Simulation summary

| crystal | space group | case | method | remark | result |
|---|---|---|---|---|---|
| ordered HfSe1.25Te0.75 | Pm, No. 6 | two-dimensional crystal, 1 layer | rVV10 | - | formation enthalpy -0.97 eV atom⁻¹ |
| (10-10)-oriented Rb2NaRhCl6 surface | P-3m1, No. 164 | 12.0 Å film | hybrid DFT (HSE06) | - | theoretical Eg^dir 3.684 eV |
| AgCuPS4 | I-4, No. 82 | neutral S-on-Ag antisite defect, 35-atom cell, from the pure elements | hybrid DFT (HSE06) | doubtful: it includes the strain energy of another functional's geometry | formation enthalpy 1.27 eV |
| (100)-oriented LaNiGeN surface | P4/nmm, No. 129 | 3.8 Å film | DFT (PBEsol) | - | surface energy 1.21 J/m^2 |
| Zn3InAlSe6 | R3, No. 146 | - | DFT (LDA) | - | theoretical largest eigenvalue gap in the neighborhood of the Fermi level 1.185 eV; theoretical energy separation between the highest filled and lowest empty states 1.185 eV |
| (001)-oriented GdFeO3-type BiRhO3 surface | - | 10.6 Å film | hybrid DFT (HSE06) | - | theoretical Eg^dir 1.622 eV |
| PdSe2 | Pa-3, No. 205 | Mn-for-Pd substitution, 1 in 8 | vdW-DF | - | density of states N(E) averaged over approximately EF ± 0.4 eV 0.581 states/eV per atom |
| Ca4GeS5 | I4, No. 79 | - | hybrid DFT (HSE06) | - | strong-absorption onset (α = 10 μm⁻¹) 3.362 eV; reflectance R at λ = 589 nm 17.99 %; index of refraction at 589 nm 2.473; k (589 nm) 0.000; index of refraction at 193 nm 1.848; k (193 nm) 1.589 |